crystal  space group  case  method  result  experiment
NbW₂B (041) surface  Cmcm, No. 63  -  PBEsol  work function 4.5 eV  -
Hf₃Nb₂VGe₃  P6₃/mcm, No. 193  treated as non-magnetic  r2SCAN  volume 17 Å³/atom  -
Mg₂Pd₅Si  Pbam, No. 55  -  r2SCAN  shear modulus 59 GPa; Young's modulus 156 GPa  -
ZrW4Cu  P4/nmm  (001) surface  r2SCAN  surface energy 1.9 J/m2  -
Cu₂Ga (11-21) surface  P-62m, No. 189  -  r2SCAN  surface energy 1.1 J/m2  -
Cs₆K₆Ge₈Ta₆Si₄O₄₅  P1, No. 1  -  r2SCAN  density 4.94 g/cm³; energy above competing phases 47 meV/atom; cohesive energy 5.59 eV/atom  -
theta-CuAl2  I4/mcm  -  r2SCAN  density 4.52 g/cm³; energy above competing phases 52 meV/atom; cohesive energy 3.85 eV/atom; states at Fermi level 0.32 per eV per atom  density = 4.35 g/cm³
Hg₂Ta₂O₇  Fd-3m, No. 227  -  r2SCAN  formation energy -2.2 eV/atom  -